## Al4RuNbTi2 [Pmmm], tungsten replacing niobium, 1 in every 4 substituted
SOGGA results
density of states within about 0.4 eV of the Fermi energy: 0.647 states/eV per atom

## Ru3Ni [P-6m2], (11-20) surface, 6.7 Å film
DFT (PBEsol) results
surface energy σ: 3.4 J/m2

## CrNaK2H6 [Fm-3m]
GAM results
conduction-band effective mass: 0.68 m_e

## 2H-vanadium diselenide [P63/mmc], 2D slab, 2-layer slab
rVV10 results
avg. NN distance rNN: 2.529 Å
geometric thickness (center to center of the outermost atoms): 9.588 Å
mean interlayer spacing ⟨d⟩: 6.363 Å

## GaCsSe2 [C2/c], neutral cesium vacancy, 32 atoms per supercell, pure elements as reference
r2SCAN meta-GGA results
E_f: 4.0 eV

## SrIr2As2 [I4/mmm], Sn substituting for As, 1 in 10
HSE06 hybrid DFT results
density of states within about 0.4 eV of the Fermi energy: 0.317 states/eV per atom

## NiZn3O4 [Cmmm]
SCAN results
remark: not the ground state
highest spin magnetic moment among all atomic sites: 1.662 μB

## SrCa3Au4 [P4/mmm], neutral Ca vacancy (site 2 of 3), 32-atom cell, from the pure elements
PET-OMat-S (machine-learned potential) results
E_f: 1.3 eV

## ordered K0.4Li0.6Br [C2/m], (010)-oriented surface, thickness t = 4.2 Å
r2SCAN+D4 results
theoretical direct band gap: 5.314 eV

## CoOsBaO6 [P312], (11-20)-oriented surface, thickness t = 10.2 Å
r2SCAN meta-GGA results
magnetization M: 0.1 μB/atom

## BeIn2GeN4 [I-42m]
DFT (PBEsol) results
average volume per atom: 12 Å3/atom

## gallium nitride, (110)-oriented film, ~8 Å thick
PBEsol+SOC results
theoretical electronic band gap: 0.0 eV

## WCr2MnO8 [Cmmm]
PBEsol+DMFT results
remark: not the ground state
theoretical electronic band gap: 1.2 eV

## Rh3Sn4 [R-3m], Co substituting for Rh (next to 2 Rh and 6 Sn), 1 in 12
HSE12s results
density of states within about 0.4 eV of the Fermi energy: 0.353 states/eV per atom

## Fe2Cs4O5 [C2/c]
LDA+U results
remark: not the ground state
theoretical maximum bandgap in the neighbourhood of the Fermi energy: 1.443 eV
theoretical energy gap between occupied and unoccupied states: 1.443 eV

## NiV, (110)-oriented film, ≈9-Å-thick layer, film plane {100} in the underlying cubic frame, outermost Ni exchanged for Pt
r2SCAN meta-GGA results
density of states within about 0.2 eV of the Fermi energy: 1.117 states/eV per atom

## TaNbC2 [I41/amd]
OFR2 results
remark: doubtful: it includes the strain energy of another functional's geometry
formation energy per atom: -0.7 eV/atom

## Y8MgS4 [C2/m], neutral carbon at an interstitial site, periodic cell with 26 atoms
SG4 results
density of states within about 0.4 eV of the Fermi energy: 0.705 states/eV per atom

## Ba2Sc2Cu2Te3Se3 [Cm]
BEEF-vdW results
theoretical electronic band gap: 0.4 eV

## GaAl2AsSb2 [I-4m2], (100) surface, 8.5 Å film
r2SCAN+D3(BJ)-ATM results
electron affinity χ: 4.0 eV

## Bi3Sn2Au6Sb [Amm2]
DFT (PBEsol) results
average volume per atom: 24 Å3/atom

## Nb2WS6 [C2/m]
PBEsol+DMFT results
largest lasting magnetic moment of any d shell in the paramagnetic regime: 0.080 μB
largest equal-time local magnetic moment of any d shell: 1.664 μB
quasiparticle mass enhancement: 1.039

## Mn2TiS6 [P-3m1], phosphorus replacing sulfur (site 2 of 3), 1 in every 24 substituted
r2SCAN+rVV10 results
density of states within about 0.4 eV of the Fermi energy: 0.201 states/eV per atom
DOS spin polarization near EF: 27.22 %
net spin magnetic moment per cell: 23.38 μB
highest spin magnetic moment among all atomic sites: 3.185 μB

## CdFr2Te2 [Ibam], antimony replacing tellurium, 1 in every 12 substituted
DFT (PBEsol) results
theoretical energy gap between occupied and unoccupied states: 0.292 eV